- tetragonal U2O2Te (I4/mmm, No. 139), (1 0 1) face, 7.4 Å film: vdW-DF2 (remark: doubtful) work function 2.92 eV
- monoclinic GaAg2Sr2 (C2/c, No. 15), (1 0 0) face, 10.0 Å film: PBEsol surface energy 0.62 J/m2
- trigonal PtTiHfS6 (P3m1, No. 156), neutral sulfur-on-platinum antisite defect, 36-atom cell, from the pure elements: SevenNet-0+D3(BJ) (machine-learned potential) defect formation energy 2.60 eV
- MgCdZn4O6 (P3), Li substituting for Zn (site 1 of 2), 1 in 12: r2SCAN calculated widest gap near the Fermi level 1.639 eV, calculated gap between filled and empty levels 0.000 eV
- Hf5TaC4N2 (P-3m1), neutral Hf vacancy (site 3 of 3), 36-atom cell, from the pure elements: r2SCAN defect formation energy 4.98 eV
- Sc2Y2La, (101)-cut slab, about 12 Å thick (on the ordered crystal's own axes): HSE06 calculated band gap 0.00 eV
- cubic AuFe4V (F-43m, No. 216): r2SCAN (remark: doubtful) density of states within about 0.4 eV of the Fermi level 0.576 states/eV per atom, spin polarisation near the Fermi level -49.15 %, largest spin moment on one atom 2.685 μB
- RuAl2 (Fddd), Pt substituting for Al, 1 in 16: r2SCAN substitution energy 1.66 eV